Task: estimate the LAK with a full core hole on r²SCAN geometries result for an O atom (neighbours Ga at 1.85 Å (which has 4 O), Zn at 1.90 Å (4 O), In at 2.26 Å (6 O), In at 2.32 Å (6 O)) in InGaZnO$_{4}$ in the amorphous state (defect-free, quenched sample 8, 1 eV broadening, energy scale calibrated to ZnO's measured peak) (remark: not checked against measurements; a learned potential made the glass).
Answer: peak cross-section of the O K-edge absorption (1st of 3 peaks) 0.99 Mb, peak cross-section of the O K-edge absorption (2nd of 3 peaks) 1.02 Mb and peak cross-section of the O K-edge absorption (3rd of 3 peaks) 0.36 Mb

Q: What does r²SCAN with a full core hole give for an O atom (neighbours Zn at 1.93 Å (which has 4 O), Zn at 1.99 Å (4 O), Ga at 2.06 Å (5 O), In at 2.12 Å (6 O)) in a-In–Ga–Zn–O with cation ratio In:Ga:Zn = 1:3:6 (defect-free, quenched sample 4, 1 eV broadening, energy scale calibrated to ZnO's measured peak) (remark: not checked against measurements; a learned potential made the glass)?
A: The peak cross-section of the O K-edge absorption (1st of 2 peaks) is 1.00 Mb and the peak cross-section of the O K-edge absorption (2nd of 2 peaks) is 0.91 Mb.

Task: estimate the LAK with a full core hole on r²SCAN geometries result for an O atom (neighbours Zn at 1.98 Å (which has 4 O), Zn at 2.03 Å (4 O), In at 2.15 Å (5 O), In at 2.28 Å (4 O); 2.82 Å from the defect) at an O vacancy (charge 0; the missing O was bonded to 2 In and 2 Zn; nearest metals In at 2.1 Å, Zn at 2.1 Å, Zn at 2.6 Å, In at 3.2 Å and In at 3.5 Å) in a-In–Ga–Zn–O with cation ratio In:Ga:Zn = 4:2:3 (1 eV broadening, energy scale calibrated to ZnO's measured peak) (remark: not checked against measurements; a learned potential made the glass; it may ionize in a larger cell; includes a lasting rearrangement of the glass).
Answer: peak cross-section of the O K-edge absorption (1st of 2 peaks) 0.95 Mb and peak cross-section of the O K-edge absorption (2nd of 2 peaks) 0.74 Mb

Q: What does r²SCAN with a full core hole give for an O atom (neighbours Ga at 1.82 Å (which has 4 O), Ga at 1.90 Å (4 O), In at 2.25 Å (5 O), In at 2.56 Å (7 O); 2.57 Å from the defect) at an O vacancy (charge +2; the missing O was bonded to 2 In and 1 Ga; nearest metals Ga at 2.5 Å, In at 2.5 Å, In at 2.6 Å, Ga at 2.7 Å and In at 3.4 Å) in amorphous In-Ga oxide (In:Ga = 1:1) (1 eV broadening, energy scale calibrated to ZnO's measured peak) (remark: not checked against measurements; a learned potential made the glass)?
A: The peak cross-section of the O K-edge absorption (1st of 4 peaks) is 1.13 Mb, the peak cross-section of the O K-edge absorption (2nd of 4 peaks) is 0.88 Mb, the peak cross-section of the O K-edge absorption (3rd of 4 peaks) is 0.57 Mb and the peak cross-section of the O K-edge absorption (4th of 4 peaks) is 0.35 Mb.

Task: estimate the r²SCAN with a full core hole result for an O atom (neighbours In at 2.11 Å (which has 6 O), In at 2.16 Å (6 O), In at 2.27 Å (6 O), In at 2.39 Å (6 O)) in amorphous In-Ga-Zn oxide (In:Ga:Zn = 2:2:1) (defect-free, quenched sample 3, 1 eV broadening, energy scale calibrated to ZnO's measured peak) (remark: not checked against measurements; a learned potential made the glass).
Answer: peak cross-section of the O K-edge absorption (1st of 3 peaks) 1.13 Mb, peak cross-section of the O K-edge absorption (2nd of 3 peaks) 0.85 Mb and peak cross-section of the O K-edge absorption (3rd of 3 peaks) 0.36 Mb

Task: estimate the r²SCAN with a full core hole result for an O atom (neighbours Ga at 1.81 Å (which has 5 O), Ga at 1.84 Å (4 O), Ga at 1.88 Å (5 O)) in amorphous Ga2O3 (defect-free, quenched sample 1, 1 eV broadening, energy scale calibrated to ZnO's measured peak) (remark: not checked against measurements; a learned potential made the glass).
Answer: peak cross-section of the O K-edge absorption (1st of 2 peaks) 0.93 Mb and peak cross-section of the O K-edge absorption (2nd of 2 peaks) 1.50 Mb

Task: estimate the r²SCAN with a full core hole result for an O atom (neighbours Zn at 1.92 Å (which has 3 O), Zn at 2.05 Å (4 O), Zn at 2.06 Å (4 O), In at 2.18 Å (5 O); 2.78 Å from the defect) at an O vacancy (charge +2; the missing O was bonded to 4 Zn; nearest metals Zn at 2.4 Å, Zn at 2.5 Å, Zn at 2.5 Å, Zn at 2.6 Å and Zn at 2.8 Å) in indium zinc oxide (amorphous, 1 In per 3 Zn) (1 eV broadening, energy scale calibrated to ZnO's measured peak) (remark: not checked against measurements; a learned potential made the glass).
Answer: peak cross-section of the O K-edge absorption (1st of 4 peaks) 1.08 Mb, peak cross-section of the O K-edge absorption (2nd of 4 peaks) 0.52 Mb, peak cross-section of the O K-edge absorption (3rd of 4 peaks) 0.51 Mb and peak cross-section of the O K-edge absorption (4th of 4 peaks) 0.47 Mb

Task: estimate the r²SCAN with half a core hole result for an O atom (neighbours Zn at 2.02 Å (which has 4 O), Zn at 2.03 Å (4 O), In at 2.19 Å (6 O), In at 2.19 Å (6 O)) in a-In–Ga–Zn–O with cation ratio In:Ga:Zn = 2:1:2 (defect-free, quenched sample 2, 1 eV broadening, energy scale calibrated to ZnO's measured peak) (remark: not checked against measurements; a learned potential made the glass).
Answer: peak cross-section of the O K-edge absorption (1st of 2 peaks) 1.25 Mb and peak cross-section of the O K-edge absorption (2nd of 2 peaks) 1.02 Mb

Q: What does r²SCAN with half a core hole give for the mean spectrum of 8 random O atoms in a-In–Ga–Zn–O with cation ratio In:Ga:Zn = 5:1:6 (defect-free, quenched sample 3, 1 eV broadening, energy scale calibrated to ZnO's measured peak) (remark: not checked against measurements; a learned potential made the glass)?
A: The peak cross-section of the O K-edge absorption (the only peak) is 0.99 Mb.

Q: What does LAK with a full core hole on r²SCAN geometries give for an O atom (neighbours Ga at 1.82 Å (which has 4 O), Ga at 1.84 Å (5 O), Zn at 2.05 Å (5 O)) in a-In–Ga–Zn–O with cation ratio In:Ga:Zn = 1:2:1 (defect-free, quenched sample 3, 1 eV broadening, energy scale calibrated to ZnO's measured peak) (remark: not checked against measurements; a learned potential made the glass)?
A: The peak cross-section of the O K-edge absorption (1st of 3 peaks) is 1.18 Mb, the peak cross-section of the O K-edge absorption (2nd of 3 peaks) is 0.83 Mb and the peak cross-section of the O K-edge absorption (3rd of 3 peaks) is 0.48 Mb.

Q: What does r²SCAN with half a core hole give for an O atom (neighbours Zn at 1.96 Å (which has 5 O), Zn at 1.97 Å (4 O), Zn at 2.04 Å (4 O), In at 2.17 Å (6 O)) in amorphous In-Zn oxide (In:Zn = 1:1) (defect-free, quenched sample 2, 1 eV broadening, energy scale calibrated to ZnO's measured peak) (remark: not checked against measurements; a learned potential made the glass)?
A: The peak cross-section of the O K-edge absorption (1st of 3 peaks) is 1.17 Mb, the peak cross-section of the O K-edge absorption (2nd of 3 peaks) is 0.96 Mb and the peak cross-section of the O K-edge absorption (3rd of 3 peaks) is 0.49 Mb.

Q: What does r²SCAN with a full core hole give for an O atom (neighbours In at 2.11 Å (which has 6 O), In at 2.13 Å (6 O), In at 2.19 Å (6 O), In at 2.37 Å (6 O)) in a-In–Ga–Zn–O with cation ratio In:Ga:Zn = 3:1:1 (defect-free, quenched sample 3, 1 eV broadening, energy scale calibrated to ZnO's measured peak) (remark: not checked against measurements; a learned potential made the glass)?
A: The peak cross-section of the O K-edge absorption (1st of 4 peaks) is 1.20 Mb, the peak cross-section of the O K-edge absorption (2nd of 4 peaks) is 0.70 Mb, the peak cross-section of the O K-edge absorption (3rd of 4 peaks) is 0.64 Mb and the peak cross-section of the O K-edge absorption (4th of 4 peaks) is 0.39 Mb.

Task: estimate the r²SCAN with half a core hole result for an O atom (neighbours Zn at 1.90 Å (which has 4 O), In at 2.15 Å (5 O), In at 2.17 Å (6 O), In at 2.35 Å (6 O)) in amorphous In-Ga-Zn oxide (In:Ga:Zn = 3:1:2) (defect-free, quenched sample 3, 1 eV broadening, energy scale calibrated to ZnO's measured peak) (remark: not checked against measurements; a learned potential made the glass).
Answer: peak cross-section of the O K-edge absorption (1st of 2 peaks) 1.32 Mb and peak cross-section of the O K-edge absorption (2nd of 2 peaks) 0.97 Mb

Q: What does r²SCAN with a full core hole give for an O atom (neighbours Zn at 1.92 Å (which has 4 O), Zn at 2.08 Å (4 O), In at 2.14 Å (5 O), In at 2.15 Å (5 O); 3.33 Å from the defect) at an O vacancy (charge +2; the missing O was bonded to 3 In and 1 Zn; nearest metals Zn at 2.1 Å, In at 2.2 Å, In at 2.8 Å, In at 2.9 Å and Ga at 3.1 Å) in a-In–Ga–Zn–O with cation ratio In:Ga:Zn = 2:1:1 (1 eV broadening, energy scale calibrated to ZnO's measured peak) (remark: not checked against measurements; a learned potential made the glass; includes a lasting rearrangement of the glass)?
A: The peak cross-section of the O K-edge absorption (1st of 4 peaks) is 0.86 Mb, the peak cross-section of the O K-edge absorption (2nd of 4 peaks) is 0.77 Mb, the peak cross-section of the O K-edge absorption (3rd of 4 peaks) is 0.69 Mb and the peak cross-section of the O K-edge absorption (4th of 4 peaks) is 0.39 Mb.

Task: estimate the r²SCAN with half a core hole result for an O atom (of a hydroxyl; neighbours Zn at 1.97 Å (which has 4 O), In at 2.13 Å (6 O); H at 0.986 Å; 0.99 Å from the defect) at interstitial H (charge +1; as a hydroxyl; nearest metals Zn at 2.6 Å, In at 2.6 Å, In at 2.8 Å, Zn at 2.8 Å and Ga at 3.0 Å) in a-In–Ga–Zn–O with cation ratio In:Ga:Zn = 1:1:2 (1 eV broadening, energy scale calibrated to ZnO's measured peak) (remark: not checked against measurements; a learned potential made the glass).
Answer: peak cross-section of the O K-edge absorption (1st of 3 peaks) 0.83 Mb, peak cross-section of the O K-edge absorption (2nd of 3 peaks) 1.43 Mb and peak cross-section of the O K-edge absorption (3rd of 3 peaks) 0.47 Mb

Q: What does r²SCAN with a full core hole give for an O atom (neighbours Ga at 1.86 Å (which has 4 O), In at 2.10 Å (5 O), In at 2.27 Å (6 O); 2.73 Å from the defect) at an O vacancy (charge +2; the missing O was bonded to 1 In, 1 Ga and 2 Zn; nearest metals Zn at 2.0 Å, Zn at 2.3 Å, In at 2.6 Å, Ga at 2.9 Å and Ga at 3.2 Å) in a-In–Ga–Zn–O with cation ratio In:Ga:Zn = 5:1:3 (1 eV broadening, energy scale calibrated to ZnO's measured peak) (remark: not checked against measurements; a learned potential made the glass; includes a lasting rearrangement of the glass)?
A: The peak cross-section of the O K-edge absorption (1st of 4 peaks) is 1.19 Mb, the peak cross-section of the O K-edge absorption (2nd of 4 peaks) is 0.82 Mb, the peak cross-section of the O K-edge absorption (3rd of 4 peaks) is 0.67 Mb and the peak cross-section of the O K-edge absorption (4th of 4 peaks) is 0.39 Mb.

Q: What does r²SCAN with a full core hole give for an O atom (neighbours In at 2.08 Å (which has 4 O), In at 2.19 Å (4 O), In at 2.24 Å (5 O), In at 2.29 Å (7 O); 2.55 Å from the defect) at an O vacancy (charge 0; the missing O was bonded to 3 In; nearest metals In at 1.8 Å, In at 1.8 Å, In at 2.5 Å, In at 3.4 Å and In at 3.7 Å) in In$_{2}$O$_{3}$ in the amorphous state (1 eV broadening, energy scale calibrated to ZnO's measured peak) (remark: not checked against measurements; a learned potential made the glass)?
A: The peak cross-section of the O K-edge absorption (1st of 3 peaks) is 1.09 Mb, the peak cross-section of the O K-edge absorption (2nd of 3 peaks) is 0.60 Mb and the peak cross-section of the O K-edge absorption (3rd of 3 peaks) is 0.47 Mb.